1. hydroxylated wurtzite ZnO(0001) surface with 5.6 OH per nm² in bridge sites, surface Zn atom (bonded to 3 O, and to C of the adsorbate; 1.0 Å below the adsorbate-free surface's top heavy atom) beside reacted AlMe3 (split into C2H6Al (on O) and CH3 (on Zn)), at a coverage of 0.92/nm²: r2SCAN+rVV10 (remark: the slab has an unscreened polarization field; other products may be lower) d_min(Zn–O) 2.02 angstrom, max. Zn-O bond distance 2.05 angstrom, Zn–C bond length to the adsorbate 2.00 angstrom